Simulation summary

According to r2SCAN meta-GGA, In_Al at the (211) twin boundary in θ-CuAl₂ (solute on the Al site 1.7 Å away from the interface plane, boundary area of 0.74 nm² per solute atom) (remark: not checked against measurements) has a segregation energy from a substitutional site in bulk CuAl2 (negative if bound) of -0.03 eV.
According to r2SCAN meta-GGA, Al-terminated θ-CuAl₂(001)/Ta-terminated TaN(0001) (WC type) coincidence interface with W on the Cu site (most open Cu site, solute density 1/1.08 nm⁻², coincidence cell 3:15, twist 15°, ε(TaN) = 0.1%, -3.7%) (remark: not checked against measurements; an idealized interface, with no sites tried inside the TaN) has a segregation energy from a substitutional site in bulk CuAl2 (negative if bound) of -0.97 eV.